First-principles data

LiZnBO3 in Cc by DFT-HSE06 -> volume 10 A^3/atom
Sc5MgAl4 in P4/mmm by DFT-r2SCAN -> volume 20 A^3/atom
Y11Pd4Cd9 in Cmmm by DFT-r2SCAN -> volume 24 A^3/atom
La18Mn8AgSb36 in C2 by DFT-r2SCAN -> volume 30 A^3/atom